{"compound": "monoclinic PdNiAu2Sn6(010) surface", "space_group": "P2_1/c", "system": "9.6-Å-thick slab", "method": "r2SCAN+rVV10", "calculated band gap [eV]": 0.00}